Calculated properties

Crystal & Space group & Case & Functional & Remark & Result \\
\hline
NdRuGe & P4/nmm, #129 & - & r2SCAN & - & volume 21 Å3/atom \\
scandium borate (ScBO$_3$) & C2/c, #15 & - & DD-RSH-CAM & - & computed DD-RSH-CAM E$_g$(min. direct) − E$_g$(fundamental) 0.06 eV \\
Ag$_2$GaAlSe$_4$ & I$\bar{4}$, #82 & - & r2SCAN & - & shear modulus G 17 GPa; tensile modulus 47 GPa \\
Mn$_2$Al$_3$Si$_2$ & Cm, #8 & - & r2SCAN & - & theoretical density 4.45 g/cm^3; decomposition energy ΔE$_d$ (compound minus competing phases) 130 meV/atom; atomisation energy per atom 3.94 eV atom⁻¹; electronic density of states at the Fermi level N(E$_F$) 0.28 per eV per atom \\
MnFe$_{14}$Si & Pm$\bar{3}$m, #221 & - & r2SCAN & - & volume 12 Å3/atom \\
Pb$_8$Zr$_5$Ti$_3$O$_{24}$ & Pm, #6 & lithium incorporated on the lead sublattice (LiPb) & the study of a defect in DD-RSH-CAM (in r2SCAN's lattice) & - & DD-RSH-CAM donor transition level below the conduction band minimum 3.32 eV; DD-RSH-CAM acceptor ionisation energy of the defect, measured from the valence band edge 0.79 eV; distance of the deepest charge transition level from the closer band edge, calculated with DD-RSH-CAM 0.79 eV \\
Sc$_6$Ga$_2$O & Fm$\bar{3}$m, #225 & - & r2SCAN+rVV10 & - & bulk modulus 88 GPa \\
CsTmCdTe3 & Cmcm & - & HSE06 & - & heat of formation -1.3 eV atom⁻¹ \\
TbNi₄Si & Cmmm, no. 65 & (1 0 0) facet, non-spin-polarized & r2SCAN & - & electron work function 3.9 eV \\
Ca$_4$ZrN$_4$ & P$\bar{1}$, #2 & neutral nitrogen vacancy (VN), N-rich & r2SCAN & - & defect formation energy 2.8 eV \\
argyrodite Cu$_7$PS$_6$ & P2$_1$3, #198 & - & r2SCAN & - & splitting between the lowest and next conduction bands at the conduction band minimum 0.75 eV; minimum VB1–VB2 splitting over states near the VBM 0.00 eV; minimum eigenvalue of the hole effective-mass tensor 5.14 m0; highest hole effective mass in any crystal direction 5.14 m0; abs(E$_v$↑ − E$_v$↓) 0.00 eV; vertical energy spacing from the valence band edge to the next band below 0.02 eV \\
Mg$_8$Hg$_7$Zn$_{16}$SnS$_{32}$ (101) surface & P$\bar{4}$2m, #111 & - & r2SCAN & - & surface energy γ 0.4 J m⁻² \\
AuScS2 & R-3m & - & r2SCANh & - & computed E$_{gap}$ 2.1 eV \\
zircon-type scandium vanadate & I4$_1$/amd, #141 & calcium incorporated on the scandium sublattice (Ca$_\text{Sc}$) & the study of a defect (r2SCAN, along one configuration coordinate) & - & defect luminescence FWHM at 300 K 0.67 eV; Huang-Rhys factor of the defect 15.4 \\
HfGa & Pbcm & (011) surface & r2SCAN & - & electron work function 4.1 eV \\
orthorhombic MnCoSi (101) surface & Pnma, #62 & - & r2SCAN & on (101), next to Co and Mn & r2SCAN energy of H$_2$ fragments coadsorbed on neighboring sites -0.91 eV \\